DFT (PBEsol) predicts that a sheet of BiOI (+0.75% biaxial strain in its plane) has an ionization potential (IP) of 6.35 eV.
HSE06+D3 gives C6FI2N3O6 (C2, No. 5) (under uniaxial strain of +2% in the [001] direction) a maximum first-shell F–neighbour separation r_max of 1.315 angstrom and an average lateral strain of -0.799 %.